Within r2SCAN+rVV10, a freestanding HfO$_{2}$ thin film with (111) orientation and 5 cation layers derived from the R3 bulk structure (indexed on a 5.1 × 5.1 × 5.1 Å cell, with 2 × (O replaced by NH) on each face per 44 Å² cell, faces named by its polarization as cut) (remark: not checked against measurements; the film left that phase as it relaxed, and what it became depends on the search) is found to have an average net cation charge from Bader analysis in cation layer 1, counted from the face with positive bound charge of 2.62 e, an average net cation charge from Bader analysis in cation layer 2, counted from the face with positive bound charge of 2.68 e, an average net cation charge from Bader analysis in cation layer 3, counted from the face with positive bound charge of 2.68 e, an average net cation charge from Bader analysis in cation layer 4, counted from the face with positive bound charge of 2.68 e and an average net cation charge from Bader analysis in cation layer 5, counted from the face with positive bound charge of 2.62 e.